Simulation summary

| crystal | space group | system | method | remark | wavenumber of the lowest-lying optical phonon at the Brillouin zone centre (negative if imaginary) [cm^-1] |
|---|---|---|---|---|---|
| WTiSi2 | P-6m2 | - | LDA | - | 162.0 |
| zinc-blende InP | F-43m | -1.5% biaxial strain in the (001) plane | GGA-PBE | - | 288.1 |
| Ni3PdPt2Si2 | Pm, monoclinic | - | PET-OMat-S (machine-learned potential) | - | 59.23 |
| AlCuTe2 | P3m1, trigonal | under biaxial strain of -3% in the (0001) plane, other dimensions fixed | PET-OMAD-S (machine-learned potential) | - | 28.68 |
| rutile O2Sn | - | ε_biax = +2% in the (001) plane | LDA | doubtful | 121.4 |
| CdHgPCl | Pmm2 | +1.2% biaxial strain in the (010) plane | GGA-PBE | - | 50.34 |
| CuTa | P-6m2, hexagonal | - | BLYP | - | 100.7 |
| Pt2MnGa | Fm-3m | - | PET-OMat-S (machine-learned potential) | - | 69.08 |